First-principles data

GGA-PBEsol gives BaLu2ZnSe5 (space group I4/mcm) a heat of formation of -1.55 eV per atom.
GFN1-xTB (tight binding) predicts that Ir7Cu (space group Fm-3m) has a volume per atom of 15.0 Å^3/atom.
r²SCAN gives ordered Cs$_{0.2}$Rb$_{0.4}$K$_{0.4}$H (space group C2/m) a calculated bandgap energy of 3.21 eV.
r²SCAN gives Y$_{3}$NbRu$_{4}$ (space group P4/mmm) (remark: doubtful) a N(E) within ~0.2 eV of E$_{F}$ of 0.396 states/eV per atom.
HSE gives Ir$_{5}$LiAl$_{4}$ (space group P4/mmm) a calculated bandgap energy of 0.00 eV.
PET-MAD-S 1.6+D3(BJ) (machine-learned potential) gives HfTiSi2C4 (space group P3m1) (remark: doubtful: the cell is unstable against strain in DFT) a bulk modulus B$_{0}$ of 175 GPa.
r²SCAN gives B$_{2}$Al$_{2}$PAs$_{3}$ (space group Cm) a calculated density of 3.889 g/cm³, a mean NN distance of 2.141 Å, a lattice parameter a of 13.85 Å, a unit-cell edge length b of 3.640 Å, a unit cell dimension c of 6.303 Å and a lattice angle β of the conventional cell of 117.1 degrees.
r²SCAN gives MnIr$_{5}$ (space group Cmmm) a calculated bandgap energy of 0.00 eV.
MS2 gives Zr$_{4}$PdAg$_{3}$ (space group P4/mmm) (remark: doubtful: it includes the strain energy of another functional's geometry) a heat of formation of -0.18 eV per atom.
GGA-PBEsol gives RbTlHfF$_{6}$ (space group P312) a heat of formation of -3.14 eV per atom.
r2SCAN+rVV10 predicts that HgZn3Se3Te (space group R3m) has a volume per atom of 25.3 Å^3/atom.
HSE predicts that ordered Cd$_{0.5}$Hg$_{0.5}$S$_{0.25}$Se$_{0.5}$Te$_{0.25}$ (space group Amm2) has a calculated lowest direct band-gap energy E$_{dir}$ of 0.332 eV.
AM05 predicts that Sc2PdCu2 (space group I4/mmm) has a N(E) within ~0.2 eV of E$_{F}$ of 0.451 states/eV per atom.
HSE predicts that HfTiPd2W2 (space group Imm2) has a heat of formation of -0.05 eV per atom.
rVV10 predicts that ordered Sn$_{0.5}$Ge$_{0.5}$S$_{0.25}$Se$_{0.75}$ (space group Pm) (+3% biaxial strain in the (001) plane, other dimensions held) has an energy relative to the unstrained structure of 11.38 meV per atom and a mean biaxial stress (tension positive) of 2.124 GPa.
optPBE-vdW gives tantalum disulfide (space group R$\bar{3}$m) (-2.4% uniaxial strain along [1-100]) a N(E) within ~0.2 eV of E$_{F}$ of 0.514 states/eV per atom, a mean carrier speed at the Fermi energy of 5.104 10⁵ m/s, an energy relative to the unstrained structure of 5.699 meV per atom and a uniaxial stress (+ tensile, − compressive) of -3.663 GPa.
HISS gives ZrRuIrSi$_{2}$ (space group I$\bar{4}$m2) a N(E) within ~0.2 eV of E$_{F}$ of 0.310 states/eV per atom.
r²SCAN gives RuPd$_{2}$NiGe$_{2}$ (space group P$\bar{4}$m2) (+1.5% uniaxial strain along [001]) a mean strain normal to the load axis of -0.662 %.
r2SCAN+D3(BJ) gives Ti$_{3}$PtS$_{4}$Se$_{2}$Te$_{2}$ (space group P1) (remark: without LO-TO splitting) a highest Γ-point phonon frequency of 379 cm^-1.
PBEsol+DMFT gives ordered Hf$_{0.75}$Ti$_{0.25}$N (space group Pmmm) a maximum long-time d-shell magnetic moment in the paramagnetic phase of 0.173 Bohr magnetons, a largest instantaneous d-shell moment m$_{inst}$ of 1.465 Bohr magnetons and a quasiparticle mass renormalisation of 1.128.
optB86b-vdW predicts that ZnSc$_{2}$GeN$_{4}$ (space group Pm) (remark: doubtful) has a hole effective mass (harmonic mean over directions) of 2.383 m_0.
GGA-PBEsol predicts that NbMo (space group Imma) has a volume per atom of 16.3 Å^3/atom.
HSE gives MgCdHgS$_{3}$ (space group Cm) a calculated bandgap energy of 2.14 eV.
MACE-MPA-0 (machine-learned potential) predicts that ordered Sn$_{0.25}$Si$_{0.75}$Pb (space group Amm2) has a heat of formation of 0.32 eV per atom.